Computed values

Bi4Si3O12 [I-43d], electrons by HSE06 + SOC => thermopower at 300 K for a doping level of 1e+18 cm⁻³ -706 μV/K, thermopower at 300 K for a doping level of 1e+19 cm⁻³ -507 μV/K, thermopower at 300 K for a doping level of 1e+20 cm⁻³ -308 μV/K, thermopower at 300 K for a doping level of 1e+21 cm⁻³ -110 μV/K